| crystal | symmetry | method | remark | energy of mixing from Sc6AsS5 and Y6AsS5 in the C2/m structure [meV/atom] |
|---|---|---|---|---|
| triclinic Sc4Y2AsS5 | P1, no. 1 | vdW-DF2 | doubtful: it includes the strain energy of another functional's geometry | 15.07 |
| Y3Sc3AsS5 | Cm | vdW-DF2 | doubtful: it includes the strain energy of another functional's geometry | 15.56 |